Calculated properties

formula	space group	case	theory	remark	result
LaNiAgSi$_{2}$	P4/nmm, tetragonal	-	HISS	-	electronic density of states near the Fermi level (within about 0.4 eV) 0.264 states/eV per atom
Pb3SnS3Se	R3m	(11-20) surface, 10.4 Å film	r2SCAN	doubtful: the cell's symmetry or starting geometry may have kept it from a lower structure	surface formation energy 0.35 J/m2
Hg$_{3}$Zn$_{2}$Se$_{2}$Te$_{3}$	Cm, monoclinic	-	PET-OMAD-S (machine-learned potential)	-	bulk modulus B 46 GPa
TaVSn$_{2}$Se$_{8}$	P-1, triclinic	-	r2SCAN+D3(BJ)-ATM	doubtful: it includes the strain energy of another functional's geometry	excess enthalpy over a mechanical mixture of C2/m TaSnSe$_{4}$ and C2/m VSnSe$_{4}$ -23.79 meV per atom
KBaSb	P63/mmc	(11-20) surface, 11.9 Å film	LDA	-	electron affinity χ 2.74 eV
Nb3MoCo3	P6mm	-	SOGGA	-	theoretical band gap 0.00 eV
AgCrP$_{2}$S$_{6}$	P2/c, monoclinic	-	PBEsol+DMFT	not the ground state	largest local d moment surviving at long times in the paramagnet 3.141 μ_B; maximum instantaneous local moment of a d shell 3.349 μ_B
CdHg$_{3}$Zn$_{4}$Te$_{8}$	Pmm2, orthorhombic	neutral vacant Zn site (Va$_{\mathrm{Zn}}$) (site 1 of 3), supercell size: 32 atoms, reference: pure elements	r2SCAN+SOC	doubtful: it includes the strain energy of another functional's geometry	formation energy 2.09 eV
V$_{4}$MoPt$_{5}$	P4/mmm, tetragonal	(110) surface plane, thickness t = 7.6 Å	vdW-DF3-opt2	-	electron work function 5.04 eV
CaPb2SnTe2S2	P2/m	-	MACE-MPA-0 (machine-learned potential)	-	VRH shear modulus G 21.55 GPa; E$_{VRH}$ 55.26 GPa; Γ-point frequency of the computational cell's topmost phonon branch 193.2 cm⁻¹; VRH Poisson's ratio 0.282; polycrystalline longitudinal sound velocity 3.417 km s⁻¹; isotropic aggregate V$_{S}$ 1.884 km s⁻¹
MnFe4PdNi4	P4mm	-	PBEsol	-	electronic density of states near the Fermi level (within about 0.4 eV) 0.941 states/eV per atom; spin polarization near the Fermi level -23.98 %; largest on-site spin moment 3.054 μ_B
CsTiSe2	C2/c	-	PBE0	-	average volume per atom 36.5 Å^3/atom